Simulation summary

| Compound | Theory | Remark | Excess energy of Th on a substitutional site over the most favorable Th configuration there [eV] | Energy of the Th–vacancy pair on the Ir lattice sites above the Th ground-state configuration there [eV] |
|---|---|---|---|---|
| Th diffusion along the Σ5 (001) twist grain boundary in fcc Ir | RPBE | the same calculation in r2SCAN missed its lab check | 1.21 | 0.00 |